DFT results

* a parallel bilayer of HfSe2 on ZrSe2 in AbC AbC stacking, sites lettered from the bottom, anions in capitals, strained to a common lattice: HSE06 on r2SCAN+rVV10 geometries (remark: not checked against measurements) vacuum-aligned VBM at Γ (upper-side vacuum) -6.093 eV, share of the VBM partial charge density in layer 1 from the bottom 76 %, share of the VBM partial charge density in layer 2 from the bottom 24 %, CBM energy at the M point referenced to the top-surface vacuum level -5.001 eV, projected weight of the lowest-energy conduction band state on layer 1 from the bottom 95 %, projected weight of the lowest-energy conduction band state on layer 2 from the bottom 5 %